DFT results

Ba1 O6 Sr1 Zr2 (#225) (-1.6% (001) biaxial strain) was studied in rev-vdW-DF2, where its calculated bandgap equals 3.36 eV.